Simulation summary

Sr₁₂Fe₈O₂₇ [P1̄, triclinic]
functional: r2SCAN+U
bulk modulus B_0: 133 GPa

RbMg(CO₃)F [P6̄2m, hexagonal]
functional: r2SCAN
bulk modulus B_0: 71 GPa

Cr₂UO₆ [P3̄1m, trigonal]
functional: r2SCAN
bulk modulus B_0: 221 GPa

Sr₂SiS₄ [P2₁/m, monoclinic]
functional: r2SCAN+rVV10
bulk modulus B_0: 42 GPa

Sc₂TaCo₃ [Cmmm, orthorhombic]
functional: r2SCAN+rVV10
bulk modulus B_0: 140 GPa

CrB-type HfAl [Cmcm, orthorhombic]
functional: PBEsol
bulk modulus B_0: 123 GPa

MgBeSe2 [I-42d]
functional: r2SCAN
bulk modulus B_0: 63 GPa

Pd₂Te [Pnma, orthorhombic]
functional: r2SCAN
bulk modulus B_0: 111 GPa

Mn₃Fe [P4/mmm, tetragonal]
functional: r2SCAN
bulk modulus B_0: 111 GPa

Sc₃AsTe₂ [C2/m, monoclinic]
functional: r2SCAN+rVV10
bulk modulus B_0: 75 GPa

NaB₆ [Pm3̄m, cubic]
functional: PBEsol
bulk modulus B_0: 137 GPa

Cs₂S₃ (dicesium trisulfide) [Cmc2₁, orthorhombic]
functional: r2SCAN+rVV10
bulk modulus B_0: 15 GPa